DFT results

HoRh3B2 (P6/mmm), (10-10) surface, slab: large / r²SCAN / r²SCAN adsorption energy of S: -2.964 eV